compound, case, theory, remark, result
a-InGaZnO (In:Ga:Zn = 2:2:1), "In atom (with a share of the trapped electrons; neighbours O at 2.13, 2.15, 2.16 and 2.44 Å; nearest metal Ga at 2.69 Å; 3.5 Å from the defect) at interstitial H (charge -1; as a hydroxyl; nearest metals Zn at 2.5 Å, In at 2.6 Å, In at 2.6 Å, Zn at 2.9 Å and Ga at 3.0 Å)", r2SCAN, "not checked against measurements; a learned potential made the glass; metals trap two of the electrons, and in HSE06 such forms are almost never as stable as charge +1; includes a lasting rearrangement of the glass; without the cell's charged background, about 0.2 eV higher per unit of positive charge; with the core hole its sign may differ", initial-state indium 1s core-electron binding energy minus its mean value in the film without defects 0.04 eV; initial-state In 1s core-level shift (CLS) from the same atom's binding energy in the pristine structure -0.08 eV
amorphous In-Ga oxide (In:Ga = 3:1), "In atom (neighbours O at 2.09, 2.13, 2.17, 2.17 and 2.22 Å; nearest metal In at 3.23 Å; 2.77 Å from the defect) at an O vacancy (charge +2; the missing O was bonded to 3 In; nearest metals In at 2.3 Å, In at 2.4 Å, In at 2.5 Å, In at 2.8 Å and Ga at 3.7 Å)", r2SCAN, "not checked against measurements; a learned potential made the glass; without the cell's charged background, about 0.2 eV higher per unit of positive charge; with the core hole its sign may differ", initial-state indium 1s core-electron binding energy minus its mean value in the film without defects 0.50 eV; initial-state In 1s core-level shift (CLS) from the same atom's binding energy in the pristine structure 0.53 eV
amorphous InGaZnO4 with a low mass density of 5.24 g cm⁻³, "In atom (with a share of the trapped electrons; neighbours O at 2.08, 2.15 and 2.33 Å; nearest metal Zn at 2.64 Å; 1.46 Å from the defect) at an O vacancy holding one H (charge -1; as H on metal; the missing O was bonded to 1 In, 1 Ga and 1 Zn; nearest metals In at 1.5 Å, Ga at 1.7 Å, Zn at 1.9 Å, Zn at 3.4 Å and Zn at 3.4 Å)", r2SCAN, "not checked against measurements; a learned potential made the glass; metals trap two of the electrons, and in HSE06 such forms are almost never as stable as charge +1; without the cell's charged background, about 0.2 eV higher per unit of positive charge; with the core hole its sign may differ", initial-state indium 1s core-electron binding energy minus its mean value in the film without defects 0.19 eV; initial-state In 1s core-level shift (CLS) from the same atom's binding energy in the pristine structure 0.23 eV
amorphous oxide of In and Zn in the atomic ratio 1:1, "In atom (bonded to 5 O; 3.59 Å from the defect) at an O vacancy (charge +2; the missing O was bonded to 4 In; nearest metals In at 1.8 Å, In at 2.3 Å, In at 2.7 Å, In at 2.7 Å and In at 3.4 Å)", r2SCAN, "not checked against measurements; a learned potential made the glass; the structure isn't a minimum in HSE06; includes a lasting rearrangement of the glass; without the cell's charged background, about 0.2 eV higher per unit of positive charge; with the core hole its sign may differ", initial-state indium 1s core-electron binding energy minus its mean value in the film without defects 0.01 eV; initial-state In 1s core-level shift (CLS) from the same atom's binding energy in the pristine structure 0.20 eV
a-InGaZnO (In:Ga:Zn = 10:1:1), "In atom (bonded to 4 O; 3.05 Å from the defect) at an O vacancy holding one H (charge -1; as H on metal; the missing O was bonded to 3 In; nearest metals In at 2.1 Å, In at 2.1 Å, In at 3.1 Å, In at 3.6 Å and Ga at 3.7 Å)", r2SCAN, "not checked against measurements; a learned potential made the glass; it may ionize in a larger cell; metals trap two of the electrons, and in HSE06 such forms are almost never as stable as charge +1; includes a lasting rearrangement of the glass; without the cell's charged background, about 0.2 eV higher per unit of positive charge; with the core hole its sign may differ", initial-state indium 1s core-electron binding energy minus its mean value in the film without defects -0.13 eV; initial-state In 1s core-level shift (CLS) from the same atom's binding energy in the pristine structure -0.04 eV
amorphous In-Ga oxide (In:Ga = 1:1), "In atom (with a share of the trapped electrons; neighbours O at 2.10, 2.13, 2.28, 2.28 and 2.40 Å; nearest metal Ga at 2.76 Å; 1.99 Å from the defect) at an O vacancy (charge 0; the missing O was bonded to 3 In and 1 Ga; nearest metals Ga at 1.7 Å, In at 2.0 Å, In at 2.5 Å, In at 2.7 Å and In at 3.2 Å)", r2SCAN, not checked against measurements; a learned potential made the glass; it may ionize in a larger cell; with the core hole its sign may differ, initial-state indium 1s core-electron binding energy minus its mean value in the film without defects -0.13 eV; initial-state In 1s core-level shift (CLS) from the same atom's binding energy in the pristine structure 0.31 eV
a-InGaZnO (In:Ga:Zn = 3:1:2), "In atom (bonded to 5 O; to 6 O without the defect; 2.42 Å from the defect) at an O vacancy (charge +2; the missing O was bonded to 3 In and 1 Zn; nearest metals Zn at 1.9 Å, In at 2.3 Å, In at 2.4 Å, In at 2.6 Å and In at 3.4 Å)", r2SCAN, "not checked against measurements; a learned potential made the glass; includes a lasting rearrangement of the glass; without the cell's charged background, about 0.2 eV higher per unit of positive charge; with the core hole its sign may differ", initial-state indium 1s core-electron binding energy minus its mean value in the film without defects 0.21 eV; initial-state In 1s core-level shift (CLS) from the same atom's binding energy in the pristine structure 0.47 eV
a-InGaZnO (In:Ga:Zn = 5:1:3), "In atom (bonded to 6 O; 3.05 Å from the defect) at interstitial H (charge -1; as H on metal; nearest metals Zn at 1.7 Å, In at 2.0 Å, In at 3.0 Å, Zn at 3.1 Å and In at 3.5 Å)", r2SCAN, "not checked against measurements; a learned potential made the glass; usually not the lowest form at this charge; without the cell's charged background, about 0.2 eV higher per unit of positive charge; with the core hole its sign may differ", initial-state indium 1s core-electron binding energy minus its mean value in the film without defects -0.10 eV; initial-state In 1s core-level shift (CLS) from the same atom's binding energy in the pristine structure 0.00 eV
a-InGaZnO (In:Ga:Zn = 1:1:4), "In atom (bonded to 5 O; 3.77 Å from the defect) at an O vacancy (charge +2; the missing O was bonded to 1 In, 1 Ga and 1 Zn; nearest metals Ga at 1.9 Å, In at 2.1 Å, Zn at 2.3 Å, Zn at 3.2 Å and Zn at 3.3 Å)", r2SCAN, "not checked against measurements; a learned potential made the glass; includes a lasting rearrangement of the glass; without the cell's charged background, about 0.2 eV higher per unit of positive charge; with the core hole its sign may differ", initial-state indium 1s core-electron binding energy minus its mean value in the film without defects -0.01 eV; initial-state In 1s core-level shift (CLS) from the same atom's binding energy in the pristine structure -0.18 eV
non-crystalline In2O3, "In atom (bonded to 5 O; 3.35 Å from the defect) at an O vacancy (charge 0; the missing O was bonded to 3 In; nearest metals In at 1.7 Å, In at 2.1 Å, In at 2.3 Å, In at 3.3 Å and In at 4.0 Å)", r2SCAN, not checked against measurements; a learned potential made the glass; the structure isn't a minimum in HSE06; it may ionize in a larger cell; with the core hole its sign may differ, initial-state indium 1s core-electron binding energy minus its mean value in the film without defects -0.02 eV; initial-state In 1s core-level shift (CLS) from the same atom's binding energy in the pristine structure 0.15 eV
a-InGaZnO (In:Ga:Zn = 1:4:1), "In atom (neighbours O at 2.03, 2.07, 2.12, 2.15 and 2.26 Å; nearest metal Ga at 2.97 Å), non-defective cell, melt-quench realization 1", r2SCAN, not checked against measurements; a learned potential made the glass, initial-state indium 1s core-electron binding energy minus its mean value in the film without defects 0.01 eV
a-InGaZnO (In:Ga:Zn = 2:3:1), "In atom (bonded to 6 O; 3.99 Å from the defect) at interstitial H (charge -1; as a hydroxyl; nearest metals Ga at 2.3 Å, Ga at 2.4 Å, Ga at 2.5 Å, In at 2.5 Å and In at 2.8 Å)", r2SCAN, "not checked against measurements; a learned potential made the glass; it may ionize in a larger cell; metals trap two of the electrons, and in HSE06 such forms are almost never as stable as charge +1; without the cell's charged background, about 0.2 eV higher per unit of positive charge; with the core hole its sign may differ", initial-state indium 1s core-electron binding energy minus its mean value in the film without defects 0.01 eV; initial-state In 1s core-level shift (CLS) from the same atom's binding energy in the pristine structure -0.03 eV
amorphous In-Ga-Zn oxide (In:Ga:Zn = 3:1:1), "In atom (bonded to 5 O; 3.33 Å from the defect) at interstitial H (charge -1; as H on metal; nearest metals In at 1.8 Å, Zn at 1.9 Å, Ga at 2.7 Å, In at 2.9 Å and In at 3.3 Å)", r2SCAN, "not checked against measurements; a learned potential made the glass; usually not the lowest form at this charge; without the cell's charged background, about 0.2 eV higher per unit of positive charge; with the core hole its sign may differ", initial-state indium 1s core-electron binding energy minus its mean value in the film without defects -0.13 eV; initial-state In 1s core-level shift (CLS) from the same atom's binding energy in the pristine structure 0.09 eV
a-InGaZnO (In:Ga:Zn = 2:1:2), "In atom (neighbours O at 2.09, 2.11, 2.12, 2.19 and 2.24 Å; nearest metal Ga at 3.25 Å; 2.36 Å from the defect) at an O vacancy (charge +2; the missing O was bonded to 2 In, 1 Ga and 1 Zn; nearest metals Zn at 2.0 Å, Ga at 2.4 Å, In at 2.4 Å, In at 2.4 Å and Zn at 3.2 Å)", r2SCAN, "not checked against measurements; a learned potential made the glass; includes a lasting rearrangement of the glass; without the cell's charged background, about 0.2 eV higher per unit of positive charge; with the core hole its sign may differ", initial-state indium 1s core-electron binding energy minus its mean value in the film without defects 0.69 eV; initial-state In 1s core-level shift (CLS) from the same atom's binding energy in the pristine structure 0.51 eV
amorphous oxide of In and Zn in the atomic ratio 2:1, "In atom (bonded to 6 O; 2.68 Å from the defect) at interstitial H (charge +1; as a hydroxyl; nearest metals Zn at 2.4 Å, In at 2.7 Å, In at 2.7 Å, Zn at 2.8 Å and In at 2.9 Å)", r2SCAN, "not checked against measurements; a learned potential made the glass; includes a lasting rearrangement of the glass; without the cell's charged background, about 0.2 eV higher per unit of positive charge; with the core hole its sign may differ", initial-state indium 1s core-electron binding energy minus its mean value in the film without defects -0.04 eV; initial-state In 1s core-level shift (CLS) from the same atom's binding energy in the pristine structure -0.01 eV
amorphous In-Ga-Zn oxide (In:Ga:Zn = 4:2:3), "In atom (bonded to 5 O; 3.14 Å from the defect) at interstitial H (charge -1; as H on metal; nearest metals In at 1.7 Å, In at 2.4 Å, In at 3.1 Å, Zn at 3.3 Å and Zn at 3.6 Å)", r2SCAN, "not checked against measurements; a learned potential made the glass; usually not the lowest form at this charge; without the cell's charged background, about 0.2 eV higher per unit of positive charge; with the core hole its sign may differ", initial-state indium 1s core-electron binding energy minus its mean value in the film without defects 0.58 eV; initial-state In 1s core-level shift (CLS) from the same atom's binding energy in the pristine structure 0.10 eV